Calculated properties

AsH3/(2×1)-O/W(110) with half a monolayer of threefold-site O (adsorbed as the whole molecule, 0.88 per square nanometre) was studied in vdW-DF2 (remark: at best metastable, as a reacted form is lower in r2SCAN+rVV10), where its d_min(As_ads-W_surf) equals 2.81 Å.